First-principles data

Be2MgZn5S8 (Amm2) / SOGGA11 / energy of mixing from BeZn3S4 and BeMg3S4 in the I-42m structure: 0.626 meV/atom